Crystal  Case  Functional  Remark  Result
Cl diffusion along the coincidence interface of Mo(110) with Si-terminated 3C-SiC(111)  matched at 6:5 surface cells, rotated by 19.5°, SiC strained by 2.3% and 0.2%  PBEsol  the same calculation in r2SCAN missed its lab check; an idealized interface  energy of substitutional Cl above the most favourable Cl configuration there 0.00 eV; energy of substitutional Cl paired with an Mo-site vacancy, relative to the lowest-energy Cl state there 0.66 eV; energy difference between the Cl interstitial or interstitialcy and the most stable state of Cl there 0.79 eV
Cl migration along the coincidence-lattice interface of Ir(111) with Si-terminated 3C-SiC(111)  periodic interface cell with 4:3 surface cells, 30° between the lattices, SiC strain 1.9% × 1.9%  RPBE  the same calculation in r2SCAN missed its lab check; an idealized interface  energy of substitutional Cl above the most favourable Cl configuration there 0.50 eV; energy of substitutional Cl paired with an Ir-site vacancy, relative to the lowest-energy Cl state there 0.00 eV
diffusion of Cl along the Σ11 (113)[1-10] symmetric tilt GB in fcc Ir  -  RPBE  the same calculation in r2SCAN missed its lab check  energy of substitutional Cl above the most favourable Cl configuration there 0.00 eV; energy of substitutional Cl paired with an Ir-site vacancy, relative to the lowest-energy Cl state there 0.00 eV
diffusion of Cl along the Σ11 (113)[1-10] symmetric tilt GB in fcc Au  -  r2SCAN  this method missed its lab check  energy of substitutional Cl above the most favourable Cl configuration there 0.22 eV; energy of substitutional Cl paired with an Au-site vacancy, relative to the lowest-energy Cl state there 0.00 eV; energy difference between the Cl interstitial or interstitialcy and the most stable state of Cl there 1.65 eV